| Compound | Space group | System | Method | Remark | Result |
|---|---|---|---|---|---|
| Ba3Al2Si2 | Immm | - | vdW-DF-C09 | - | density of states within about 0.2 eV of the Fermi level 0.528 states/eV per atom |
| MoReS4 | - | 2D sheet, -1.6% equibiaxial in-plane strain | PBE | - | density of states within about 0.2 eV of the Fermi level 0.497 states/eV per atom; energy relative to the unstrained cell 4.797 meV/atom; mean in-plane stress, positive in tension -1.822 N/m |
| CoSi2 | Fm-3m | on the lattice of RuSi2 | r2SCAN | - | density of states within about 0.2 eV of the Fermi level 0.468 states/eV per atom; mean Fermi velocity 6.144 10⁵ m/s; largest spin moment on one atom 0.000 μB |
| ZrMoS4 | P-6m2 | [0001] axis strained by +1.6%, remaining dimensions unchanged | rSCAN | doubtful | density of states within about 0.2 eV of the Fermi level 0.136 states/eV per atom |
| Mn2ZnAl | P4/mmm | - | LDA | - | density of states within about 0.2 eV of the Fermi level 0.745 states/eV per atom; mean Fermi velocity 3.525 10⁵ m/s; spin polarisation near the Fermi level -36.16 %; largest spin moment on one atom 2.344 μB |
| TlBi | Pm-3m | external pressure of 1.5 GPa | revPBE+D3(BJ) | - | density of states within about 0.2 eV of the Fermi level 0.539 states/eV per atom; mean Fermi velocity 11.79 10⁵ m/s |
| TiPdAlAs | Pmn21 | uniaxial strain ∥ [010]: +1.6% | LDA | - | density of states within about 0.2 eV of the Fermi level 0.663 states/eV per atom |
| SbGaSe2Te | C2/m | (100)-plane biaxial strain: +2% | PBE+D3(BJ) | - | density of states within about 0.2 eV of the Fermi level 0.286 states/eV per atom; mean in-plane stress, positive in tension 1.420 GPa |
| V2InC | P63/mmc | -1.5% biaxial strain in the (0001) plane | r2SCAN | - | density of states within about 0.2 eV of the Fermi level 0.616 states/eV per atom; energy relative to the unstrained cell 6.460 meV/atom; mean in-plane stress, positive in tension -5.325 GPa |
| NbMo | Pm-3m | - | PBE | - | density of states within about 0.2 eV of the Fermi level 0.582 states/eV per atom; mean Fermi velocity 8.497 10⁵ m/s; shear modulus (Hill average) 81.12 GPa; Young's modulus (Hill average) 216.1 GPa; energy relative to the P2/m structure -59.35 meV/atom; Poisson's ratio (Hill average) 0.332 |
| Pt | Fm-3m | - | RPBE | - | density of states within about 0.2 eV of the Fermi level 1.896 states/eV per atom; mean Fermi velocity 4.078 10⁵ m/s |
| titanium(IV) selenide | - | 2D sheet | PBEsol | - | density of states within about 0.2 eV of the Fermi level 0.281 states/eV per atom |
| Ag2AuSn | P3m1 | (0001)-plane biaxial strain: +1.5% | RPBE | - | density of states within about 0.2 eV of the Fermi level 0.347 states/eV per atom; mean Fermi velocity 9.942 10⁵ m/s |
| PdCoOSe | R3m | - | PBE | - | density of states within about 0.2 eV of the Fermi level 0.689 states/eV per atom; mean Fermi velocity 1.954 10⁵ m/s |
| Zr2CN | R-3m | - | PBE | - | density of states within about 0.2 eV of the Fermi level 0.252 states/eV per atom; mean Fermi velocity 8.162 10⁵ m/s |
| Pt2AgZn | Pmmm | -2% biaxial strain in the (100) plane | WC | - | density of states within about 0.2 eV of the Fermi level 0.330 states/eV per atom; mean Fermi velocity 8.151 10⁵ m/s |
| Zr3O | P6322 | - | RPBE | - | density of states within about 0.2 eV of the Fermi level 0.707 states/eV per atom |
| Sr2TiRuO6 | I4/m | +0.5% biaxial strain in the (001) plane | PBE | - | density of states within about 0.2 eV of the Fermi level 0.248 states/eV per atom; spin polarisation near the Fermi level -80.40 %; largest spin moment on one atom 1.373 μB; energy relative to the unstrained cell 0.487 meV/atom; mean in-plane stress, positive in tension 1.523 GPa |
| CdIBr | P4/nmm | lattice fixed to that of PbIBr | r2SCAN | doubtful | density of states within about 0.2 eV of the Fermi level 0.098 states/eV per atom |
| Zr4CN3 | Pmmm | - | r2SCAN+rVV10 | - | density of states within about 0.2 eV of the Fermi level 0.301 states/eV per atom |
| TaRuPtCo | Pmmm | external pressure of 7.5 GPa | WC | - | density of states within about 0.2 eV of the Fermi level 0.670 states/eV per atom; mean Fermi velocity 3.817 10⁵ m/s |
| Fe2CoMn | Cmcm | - | PBEsol | - | density of states within about 0.2 eV of the Fermi level 1.019 states/eV per atom |
| NbIrSi2 | P21/m | external pressure of 6 GPa | PBE | - | density of states within about 0.2 eV of the Fermi level 0.517 states/eV per atom |
| 1T-niobium(IV) selenide | P-3m1 | - | optB88-vdW | - | density of states within about 0.2 eV of the Fermi level 0.659 states/eV per atom; mean Fermi velocity 4.152 10⁵ m/s |
| zinc diselenide | P63/mmc | - | PBEsol | doubtful | density of states within about 0.2 eV of the Fermi level 0.686 states/eV per atom |
| AgInAu2Sn | P3m1 | external pressure of 6 GPa | revPBE | - | density of states within about 0.2 eV of the Fermi level 0.315 states/eV per atom |
| WAg | Pm-3m | - | PBEsol | - | density of states within about 0.2 eV of the Fermi level 1.213 states/eV per atom; mean Fermi velocity 3.853 10⁵ m/s |
| ordered Ta0.5Nb0.5C | P-6m2 | - | LDA | - | density of states within about 0.2 eV of the Fermi level 0.438 states/eV per atom; mean Fermi velocity 6.049 10⁵ m/s |
| LuCuSn | P63mc | +1.6% biaxial strain parallel to (10-10), zero out-of-plane strain | PBEsol | - | density of states within about 0.2 eV of the Fermi level 0.157 states/eV per atom; energy relative to the unstrained cell 5.743 meV/atom; mean in-plane stress, positive in tension 3.072 GPa |
| TlGaBi2 | P4/mmm | +2% biaxial strain parallel to (001), zero out-of-plane strain | optB86b-vdW | doubtful | density of states within about 0.2 eV of the Fermi level 0.457 states/eV per atom; mean Fermi velocity 6.196 10⁵ m/s |
| BiCoS3 | P4mm | - | PBE | - | density of states within about 0.2 eV of the Fermi level 0.790 states/eV per atom |
| MgAlCH | P4/mmm | uniaxial strain ∥ [110]: +0.75% | RPBE | - | density of states within about 0.2 eV of the Fermi level 0.113 states/eV per atom; energy relative to the unstrained cell 0.255 meV/atom; uniaxial stress, positive in tension 1.075 GPa |